First-principles data

At the r²SCAN level, an H atom (of a hydroxyl; nearest O at 0.974 and 2.39 Å; its O has Ga at 1.94 Å (which has 4 O), Zn at 2.11 Å (4 O), In at 2.24 Å (6 O)) at interstitial H (charge +1; as a hydroxyl; nearest metals Ga at 2.3 Å, Zn at 2.6 Å, In at 2.6 Å, Zn at 3.1 Å and Zn at 3.4 Å) in InGaZnO4 (amorphous, low density, 5.24 g/cm³) (remark: such values missed their lab check, which had only other elements; a learned potential made the glass) shows a NQCC C_Q for ²H of 0.274 MHz and an asymmetry parameter of the nuclear quadrupole interaction of 0.07.